First-principles data

Within BEEF-vdW on rev-vdW-DF2 geometries, an ordered monolayer of the carboxylic acid C13H26O2 (R-COOH → RCOO* + ½ H2, R = dodecyl) on bare Al(111) (3.63 molecules per nm², 1 per cell) (remark: this kind of calculation missed its lab check; such changes were mostly too negative; a thicker slab binds a little more weakly) is found to have a ΔWF upon coating of -1.42 eV.
An ordered monolayer of the phosphonic acid C2H7O3P (R-PO(OH)2 → RPO3H* + ½ H2, R = ethyl) on pristine NiAl(110) (1-molecule cell, 4.33 molecules/nm²) was studied in rev-vdW-DF2 (remark: this kind of calculation missed its lab check; such changes were mostly too negative), where its ΔWF upon coating equals -1.96 eV.
An ordered monolayer of the carboxylic acid C7H5F9O2 (R-COOH → RCOO* + H*, R = 1H,1H,2H,2H-perfluorohexyl, H* on a surface anion) on bare (001)-oriented monoclinic HfO₂ surface (2-molecule cell, 2.53 molecules/nm²) was studied in r2SCAN+rVV10 on rev-vdW-DF2 geometries (remark: this kind of calculation missed its lab check; such changes were mostly too negative; the surface may rebuild to a lower form; includes a rearrangement of the surface), where its WF shift vs. uncoated substrate (flat-band vacuum-level step) equals -1.31 eV.
An ordered monolayer of the amine C8H19N (R-NH2 → RNH2*, R = octyl) on wurtzite ZnO, clean (101̄0) surface (1-molecule cell, 2.98 molecules/nm²) was studied in r2SCAN+rVV10 on rev-vdW-DF2 geometries (remark: this kind of calculation missed its lab check; such changes were mostly too negative), where its WF shift vs. uncoated substrate (flat-band vacuum-level step) equals -2.06 eV.
An ordered monolayer of the alcohol C8H18O (R-OH → RO* + ½ H2, R = octyl) on clean Ni(111) (2-molecule cell, 5.5 molecules/nm²) was studied in BEEF-vdW on rev-vdW-DF2 geometries (remark: this kind of calculation missed its lab check; such changes were mostly too negative), where its ΔWF upon coating equals -2.03 eV.
Within r2SCAN+rVV10 on rev-vdW-DF2 geometries, an ordered monolayer of the alcohol C12H26O (R-OH → RO* + ½ H2, R = dodecyl) on clean Pt(111) (2-molecule cell, 4.28 molecules/nm²) (remark: this kind of calculation missed its lab check; such changes were mostly too negative) is found to have a ΔWF upon coating of -0.94 eV.
Within BEEF-vdW on rev-vdW-DF2 geometries, an ordered monolayer of the thiol C11H24OS (R-SH → RS* + ½ H2, R = 11-hydroxyundecyl) on clean Au(111) (2-molecule cell, 3.92 molecules/nm²) (remark: this kind of calculation missed its lab check; without the metal adatoms that real thiolates bind; such changes were mostly too negative; without the herringbone reconstruction) is found to have a ΔWF upon coating of -0.97 eV.
An ordered monolayer of the amine C6H7N (R-NH2 → RNH2*, R = phenyl) on clean Ta(110) (2-molecule cell, 4.35 molecules/nm²) was studied in optB88-vdW on rev-vdW-DF2 geometries (remark: this kind of calculation missed its lab check; such changes were mostly too negative; noisy by about 0.05 eV; not every molecule is bonded to the surface; a ring has leant over, and binds through its carbons), where its ΔWF upon coating equals -1.71 eV.
An ordered monolayer of the phosphonic acid C6H6F9O3P (R-PO(OH)2 → RPO3H* + ½ H2, R = 1H,1H,2H,2H-perfluorohexyl) on clean Cu(100) (1-molecule cell, 3.16 molecules/nm²) was studied in BEEF-vdW on rev-vdW-DF2 geometries (remark: this kind of calculation missed its lab check; such changes were mostly too negative), where its ΔWF upon coating equals -0.22 eV.
Within optB88-vdW on rev-vdW-DF2 geometries, an ordered monolayer of the amine C4H11N (R-NH2 → RNH2*, R = butyl) on pristine RuAl(110) (2-molecule cell, 3.19 molecules/nm²) (remark: this kind of calculation missed its lab check; r2SCAN+rVV10's magnetism here may be an artefact; such changes were mostly too negative; noisy by about 0.05 eV) is found to have a ΔWF upon coating of -2.30 eV.
Within rev-vdW-DF2, an ordered monolayer of the thiol C11H22S (R-SH → RS* + ½ H2, R = undec-10-enyl) on clean Ir(111) (1-molecule cell, 3.93 molecules/nm²) (remark: this kind of calculation missed its lab check; such changes were mostly too negative) is found to have a ΔWF upon coating of -1.70 eV.
An ordered monolayer of the carboxylic acid C8H8O2 (R-COOH → RCOO* + H*, R = benzyl, H* on a surface anion) on pristine GaN(101̄0) (2-molecule cell, 2.43 molecules/nm²) was studied in optB88-vdW on rev-vdW-DF2 geometries (remark: this kind of calculation missed its lab check; such changes were mostly too negative), where its WF shift vs. uncoated substrate (flat-band vacuum-level step) equals -1.25 eV.
Within BEEF-vdW on rev-vdW-DF2 geometries, an ordered monolayer of the thiol C7H8S (R-SH → RS* + ½ H2, R = benzyl) on bare TiN(100) (3.2 molecules per nm², 2 per cell) (remark: this kind of calculation missed its lab check; such changes were mostly too negative) is found to have a ΔWF upon coating of 1.08 eV.
An ordered monolayer of the aminosilane C22H49NSi (O-H* + R-SiMe2(NMe2) → O-SiMe2R* + HNMe2, R = octadecyl) on hydroxylated α-Al2O3(1-102), with 4.1 terminal OH and 4.1 bridging OH per nm² (2.74 molecules per nm², 2 per cell) was studied in r2SCAN+rVV10 on rev-vdW-DF2 geometries (remark: this kind of calculation missed its lab check; such changes were mostly too negative), where its WF shift vs. uncoated substrate (flat-band vacuum-level step) equals 0.16 eV.
Within optB88-vdW on rev-vdW-DF2 geometries, an ordered monolayer of the phosphonic acid C11H23O3P (R-PO(OH)2 → RPO3H* + H*, R = undec-10-enyl, H* on a surface anion) on bare (1̄11)-oriented monoclinic ZrO₂ surface (2-molecule cell, 4.51 molecules/nm²) (remark: this kind of calculation missed its lab check; such changes were mostly too negative; a proton has passed between the heads, so the equation gives their average form) is found to have a WF shift vs. uncoated substrate (flat-band vacuum-level step) of -0.79 eV.
Within rev-vdW-DF2, an ordered monolayer of the phosphonic acid C6H6F9O3P (R-PO(OH)2 → RPO3H* + H*, R = 1H,1H,2H,2H-perfluorohexyl, H* on a surface anion) on clean rutile SnO₂(110) (1-molecule cell, 2.33 molecules/nm²) (remark: this kind of calculation missed its lab check; sensitive to the slab's thickness; such changes were mostly too negative; protons moved, so the layer isn't quite the equation's product) is found to have a WF shift vs. uncoated substrate (flat-band vacuum-level step) of -0.04 eV.
An ordered monolayer of the sulfonic acid C10H5F17O3S (R-SO3H → RSO3* + H*, R = 1H,1H,2H,2H-perfluorodecyl, H* on a surface anion) on bare rutile GeO2(110) (2.24 molecules per nm², 2 per cell) was studied in r2SCAN+rVV10 on rev-vdW-DF2 geometries (remark: this kind of calculation missed its lab check; sensitive to the slab's thickness; such changes were mostly too negative), where its WF shift vs. uncoated substrate (flat-band vacuum-level step) equals -0.91 eV.
Within r2SCAN+rVV10 on rev-vdW-DF2 geometries, an ordered monolayer of the amine C18H39N (R-NH2 → RNH2*, R = octadecyl) on pristine ZrN(100) (2-molecule cell, 3.82 molecules/nm²) (remark: this kind of calculation missed its lab check; such changes were mostly too negative) is found to have a ΔWF upon coating of -1.17 eV.
An ordered monolayer of C6H6O (R-OH → RO* + H*, R = phenyl, H* on a surface anion) on bare Ga₂O₃(010) in its β phase (2-molecule cell, 2.91 molecules/nm²) was studied in r2SCAN+rVV10 on rev-vdW-DF2 geometries (remark: this kind of calculation missed its lab check; such changes were mostly too negative), where its WF shift vs. uncoated substrate (flat-band vacuum-level step) equals -0.97 eV.
An ordered monolayer of the carboxylic acid C11H5F17O2 (R-COOH → RCOO* + H*, R = 1H,1H,2H,2H-perfluorodecyl, H* on a surface anion) on bare tetragonal SrTiO3(001), SrO-ended (1-molecule cell, 3.3 molecules/nm²) was studied in BEEF-vdW on rev-vdW-DF2 geometries (remark: this kind of calculation missed its lab check; such changes were mostly too negative), where its WF shift vs. uncoated substrate (flat-band vacuum-level step) equals 3.36 eV.
An ordered monolayer of the carboxylic acid C3H6O2 (R-COOH → RCOO* + H*, R = ethyl, H* on a surface anion) on pristine AlN(101̄0) (1-molecule cell, 3.24 molecules/nm²) was studied in BEEF-vdW on rev-vdW-DF2 geometries (remark: this kind of calculation missed its lab check; such changes were mostly too negative), where its WF shift vs. uncoated substrate (flat-band vacuum-level step) equals -1.77 eV.
An ordered monolayer of the silanetriol C11H26O3Si (O-H* + R-Si(OH)3 → O-Si(OH)2R* + H2O, R = undecyl) on 4H-SiC(0001):OH, with a 1:1 ratio of OH to top-layer Si atoms (2-molecule cell, 4.88 molecules/nm²) was studied in rev-vdW-DF2 (remark: this kind of calculation missed its lab check; on the hexagonally stacked one of this polytype's two terraces; such changes were mostly too negative; the silanes aren't cross-linked; the uncoated slab has two close forms, which differ in work function), where its WF shift vs. uncoated substrate (flat-band vacuum-level step) equals 0.64 eV.
An ordered monolayer of the phosphonic acid C4H11O3P (R-PO(OH)2 → RPO3H* + ½ H2, R = butyl) on clean Re(0001) (1-molecule cell, 3.81 molecules/nm²) was studied in BEEF-vdW on rev-vdW-DF2 geometries (remark: this kind of calculation missed its lab check; such changes were mostly too negative), where its ΔWF upon coating equals -2.37 eV.
Within rev-vdW-DF2, an ordered monolayer of the phosphonic acid C6H7O3P (R-PO(OH)2 → RPO3H* + ½ H2, R = phenyl) on clean Nb(110) (2-molecule cell, 3.72 molecules/nm²) (remark: this kind of calculation missed its lab check; such changes were mostly too negative; a ring has leant over, and binds through its carbons; a proton has passed between the heads, so the equation gives their average form) is found to have a ΔWF upon coating of -1.19 eV.